Calculated properties

When the (0001) surface of Ba2PtIn2As3 (space group P-6m2) is calculated with r2SCAN+rVV10, the E_vac − EF is 4.53 eV.
When a (031) slab of Ag2Hg (space group Immm) is calculated with r2SCAN, the E_vac − EF is 4.48 eV.
When a (011) slab of LiScAu (space group Cmcm) is calculated with r2SCAN+rVV10, the E_vac − EF is 3.32 eV.
We ran r2SCAN on the (112) surface of Ir3ZnGa4 (space group P-4n2) and found that its E_vac − EF is 4.67 eV.
When a (01-12) slab of ScTiH4 (space group R-3m) is calculated with r2SCAN+rVV10, the E_vac − EF is 3.49 eV.
When a (20-21) slab of RbAg2Au3 (space group P6/mmm) is calculated with r2SCAN, the E_vac − EF is 3.54 eV.
When a (010) slab of MnCoP4 (space group P21212) (ISPIN = 1) is calculated with r2SCAN, the E_vac − EF is 5.29 eV.
We ran r2SCAN on the (101) surface of Ni17BeGe6 (space group P4/nmm) (no spin) and found that its E_vac − EF is 4.41 eV.